Computed values

- orthorhombic NbCoGe (space group Pnma, #62), (1 0 0)-oriented surface, 9.4 Å thin film: DFT-r2SCAN mean distance to the nearest neighbour 2.404 Å, distance between the film's outermost nuclei 9.293 Å, shortest distance between two atoms 2.263 Å
- tetragonal HgZn2Te3 (space group I-4m2, #119), (1 0 0)-oriented surface, 4.4 Å thin film: DFT-r2SCAN surface energy 0.2 J/m2
- orthorhombic AgHg2BS4 (space group Pmn21, #31), Se-for-S substitution (Se_S) (site 3 of 3), substituted fraction x = 1/16: DFT-PBEsol substitution energy 0.2 eV
- rhombohedral Ca2Rh3Al (space group R-3m, #166), neutral Rh-on-Al antisite (Rh_Al), 24-atom supercell: DFT-r2SCAN mean outward shift of the defect site's first shell of neighbours 0.048 Å, largest shift of a host atom 0.057 Å
- tetragonal ScCoBN (space group P4/nmm, #129), (1 0 0)-oriented surface, 8.2 Å thin film: DFT-HSE06 density of states within about 0.2 eV of the Fermi level 0.185 states/eV per atom
- cubic SrGd2O4 (space group Fd-3m, #227), Y-for-Sr substitution (Y_Sr), substituted fraction x = 1/4: DFT-HSE06 (remark: doubtful) net spin moment of the cell 56.5 μB, largest spin moment on one atom 6.870 μB
- monoclinic CaSb2F12 (space group C2, #5), 2D sheet, 2 layers thick: r2SCAN+D4 cleavage energy 0.2 J/m2
- tetragonal CaIn2Ga2 (space group I4/mmm, #139), (1 0 0)-oriented surface, 6.8 Å thin film: HISS (remark: doubtful: it includes the strain energy of another functional's geometry) surface energy 0.6 J/m2
- orthorhombic BaPdRhCd (space group Pmn21, #31): DFT-HSE06 theoretical band gap 0.0 eV
- hexagonal V4AuCuC2 (space group P-6m2, #187), (11-20)-oriented surface, 7.2 Å thin film: DFT-r2SCAN surface energy 2.6 J/m2
- monoclinic Pd2CuAgBr12 (space group C2/m, #12): r2SCAN+D3(BJ) mean distance from Cu to its 4 nearest neighbours 2.447 Å, mean distance from Ag to its 4 nearest neighbours 2.603 Å
- triclinic Sb2SeTe2 (space group P-1, #2), 2D sheet, 1 ML: HSE06+D3 electron affinity 4.3 eV